[PET-OMat-S (machine-learned potential)] PbZnSn2SeS3 (Cm) (remark: doubtful: it relaxed to a cell whose proportions differ from the given one's by over 8%): G_H = 8.42 GPa, E_Hill = 20.62 GPa, VRH Poisson's ratio = 0.225, polycrystalline longitudinal sound velocity = 2.128 km s⁻¹, polycrystalline shear wave velocity = 1.268 km s⁻¹, Debye temperature from elastic constants = 139.0 K
[r2SCAN] Ni4La2Mg3Ca (C222): volumetric mass density = 5.024 g/cm^3, average nearest-neighbor distance = 2.646 angstrom, a = 5.886 angstrom, b = 11.94 angstrom, c-axis lattice parameter = 5.887 angstrom, average Ni-site bond length (9 nearest neighbors) = 2.894 angstrom